Calculated properties

Task: estimate the r²SCAN+U result for tetragonal CoTiTaO6 (P42nm).
Answer: mean Bader basin volume (Co) 7.3 Å³, mean Bader basin volume (Ti) 6.8 Å³, mean Bader basin volume (Ta) 8.9 Å³ and mean Bader basin volume (O) 11.7 Å³

Q: What does r²SCAN+rVV10 give for monoclinic NaCa2LaSe4 (P2/m)?
A: The electron mass (along [101]) is 0.34 m_e, the electron mass (along b) is 0.36 m_e and the electron mass (along [10−1]) is 4.1 m_e.

Q: What does DFT (r2SCAN) give for the 119Sn Mössbauer spectrum of tetragonal AgGaSn (P4/nmm)?
A: The isomer shift against CaSnO3 or SnO2 (Sn) is 2.71 mm/s, the quadrupole splitting (Sn) is 0.44 mm/s, the field gradient Vzz (Sn) is -5.27 ×10²¹ V/m² and the field gradient's asymmetry (Sn) is 0.00.

Q: What does DFT (r2SCAN) give for orthorhombic Zr2TiNiIr2Al3 (Amm2)?
A: The volume is 16.1 Å³/atom.